## Pb4 Se3 Te1 in R$\bar{3}$m
PET-MAD-S 1.6 (machine-learned potential) results
volume: 31.0 Å³ per atom

## Co4 Ge1 Si3 in R3, under biaxial strain of +0.5% in the (0001) plane
GFN1-xTB (tight binding) results
volume: 11.6 Å³ per atom

## Si1 Sn1 in P6$_{3}$mc
hybrid DFT (HSE06) results
computed band gap: 0.67 eV

## AlBNSb in P-6m2
PET-MAD-S 1.6+D3(BJ) (machine-learned potential) results
elastic constant C44: 10.90 GPa
Poisson's ratio (Hill average): 0.263

## tetragonal PbTiO3 in P4mm, +0.8% uniaxial strain along [001]
DFT (PBE) results
energy relative to the unstrained cell: -0.018 meV/atom
uniaxial stress, positive in tension: 0.225 GPa

## AlBP2 in P3m1, -2% biaxial strain in the (0001) plane
DFT (r2SCAN) results
remark: doubtful
electron effective mass: 0.39 electron masses

## Au3VSe3S in R3m
DFT (PBE) results
remark: without LO-TO splitting
highest zone-center phonon: 356 cm⁻¹

## As1 Ga3 In2 P4 in Imm2, under biaxial strain of -1.6% in the (010) plane
DFT (PBE) results
longest distance from In to its first shell of neighbours: 2.545 Å
strain normal to the (010) plane: 0.982 %